r2SCAN+D4 gives Fr2AsOF5 in I4mm (-2.4% uniaxial strain along [110], other dimensions held) (remark: doubtful) a harmonic average of the effective mass of holes over crystal directions of 2.454 m₀.
BEEF-vdW gives tetragonal CsClF in I4/mmm a heat of formation of -1.97 eV/atom.
DFT (PBEsol) gives trigonal Mo$_2$Si in P-31m (biaxially strained by +1.5% in the (0001) plane) a volume per atom of 17.5 Å³/atom.
PET-OMAD-S (machine-learned potential) gives monoclinic Si$_5$Se$_5$S in Cm a volume per atom of 19.6 Å³/atom.
MACE-MPA-0 (machine-learned potential) predicts that rhombohedral In$_7$P$_4$Sb$_3$ in R3m has a G$_{VRH}$ of 19.17 GPa, a polycrystalline Young's modulus (Hill) of 51.06 GPa, a stiffness matrix element C11 of 82.70 GPa, a stiffness matrix element C12 of 37.35 GPa, a stiffness matrix element C13 of 32.93 GPa and a stiffness matrix element C33 of 84.24 GPa.
DFT-LDA predicts that monoclinic ScOCl in C2/m has a harmonic average of the effective mass of holes over crystal directions of 1.279 m₀.
DFT (PBEsol) gives V2FeIr9 in P4/mmm (remark: not the ground state) a lowest Γ-point phonon frequency excluding acoustic modes (imaginary reported as negative) of 86.53 cm^-1.
hybrid DFT (HSE06) gives Ca4AgPd3Zn2 in C2 a heat of formation of -0.64 eV/atom.
DFT (r2SCAN) gives orthorhombic RuPt in Pmma a D$_{calc}$ of 17.01 g/cm³, an average distance from each atom to its closest neighbor of 2.696 angstrom, a unit-cell parameter a of 4.433 angstrom, a unit cell dimension b of 2.746 angstrom, a c of 4.750 angstrom and a mean distance d$_{avg}$ of the 12 nearest atoms from the Pt site of 2.738 angstrom.
hybrid DFT (HSE06) gives Ti3HfCN3 in P4/mmm a lowest Γ-point phonon frequency excluding acoustic modes (imaginary reported as negative) of 206.2 cm^-1.
HSE12s predicts that monoclinic V$_5$Se$_2$S$_2$ in C2/m (biaxially strained by +1.2% in the (001) plane) has a calculated electronic band gap of 0.00 eV.
evGW0@r2SCAN predicts that C10H10Fe in P21/c (at 3 GPa) has a calculated electronic band gap of 4.97 eV.